First-principles data

Lu2TaNbO8 [P2] by DFT-LDA => calculated E_gap 3.5 eV
Sn4ZnTe5 [I4/mmm] by GGA-PBEsol => calculated E_gap 0.0 eV
Cs2ClBr [P4mm], (001) biaxial strain, ε∥ = -1.5%, ε⊥ = 0 by PBE0@PBE => calculated E_gap 6.4 eV
RuRhAl2 [Fm-3m] by MS2 => calculated E_gap 0.0 eV